Computed values

Task: estimate the HSE06+D3(BJ) result for In2Ga2STeSe2 (space group Pm).
Answer: calculated energy band gap 1.22 eV

Q: What does HSE06 give for MgCdZnS₃ (space group R3m)?
A: The calculated Eg^dir is 2.888 eV.

Task: estimate the HSE12s+SOC result for Au2ZnIn2Se4S (space group Cm).
Answer: V/N 25.8 A^3/atom

Task: estimate the PBEsol result for W₅MoN₆ (space group P6̄m2).
Answer: elastic stiffness c33 736.4 GPa, elastic stiffness c44 121.0 GPa, Hill-averaged Poisson ratio 0.306, aggregate compressional wave velocity VP 6.458 km/s, polycrystalline transverse sound velocity 3.413 km/s and Debye characteristic temperature from elastic data 526.6 K

Task: estimate the r2SCAN result for AuGeAs₂ (space group C2/m) (+1% (100) biaxial strain).
Answer: longest Au–neighbour distance in the first coordination sphere 2.794 angstrom and strain along the (100) plane normal -0.281 %

Task: estimate the PBEsol result for HfPtSi (space group Pnma) (remark: without LO-TO splitting).
Answer: highest Γ-point phonon frequency 400 cm^-1

Q: What does WC give for MgCdI₂ (space group P6₃/mmc) (remark: doubtful)?
A: The CBM effective mass is 0.42 m_0.

Task: estimate the r2SCAN+D3(BJ)-ATM result for Zn₂SSe (space group I4̄2d) (remark: doubtful: it includes the strain energy of another functional's geometry).
Answer: ΔHf -0.93 eV atom⁻¹

Task: estimate the MACE-MPA-0+D3(BJ) (machine-learned potential) result for MgCd₃O₄ (space group P4̄3m) (-1.5% [110] uniaxial strain).
Answer: softest optical mode frequency at q = 0 (negative if unstable) 70.58 cm^-1

Q: What does PET-OMat-S+D3(BJ) (machine-learned potential) give for Rb₂CdCl₂Br₂ (space group I4/mmm)?
A: The V/N is 33.3 A^3/atom.

Q: What does PBEsol give for MnPd₅ (space group P6̄2m) (remark: not the ground state; without LO-TO splitting)?
A: The highest Γ-point phonon frequency is 226 cm^-1.

Q: What does LDA give for In₃GaSe₂S₂ (space group R3m) (under 6 GPa pressure)?
A: The V/N is 22.6 A^3/atom.

Q: What does r2SCAN give for TaVSi₂Sb₂ (space group P4mm)?
A: The calculated energy band gap is 0.00 eV.

Task: estimate the r2SCAN result for Li₂PbSSe₂ (space group Cmc2₁).
Answer: ΔHf -0.83 eV atom⁻¹

Task: estimate the PBEsol+SOC result for Cr₂PdNi₃P₃ (space group Amm2) (remark: doubtful: it includes the strain energy of another functional's geometry).
Answer: mixing energy relative to PdNiP and CrNiP in the P6̄2m structure -21.14 meV atom⁻¹

Q: What does WC give for TaNiAl (space group P6̄m2) (fixed TaNiGa cell)?
A: The total magnetic moment per atom is 0.00 μB/atom.